O diffusion along the coincidence interface of Ir(111) with N-terminated wurtzite AlN(000-1), matched at 4:3 surface cells, rotated by 30°, AlN strained by 1% and 1%
functional: GGA-PBEsol
remark: the same calculation in r2SCAN missed its lab check; an idealized interface; metastable, as the host can rebuild around the defect
relative energy of interstitial O, referenced to the most stable O state there: 0.00 eV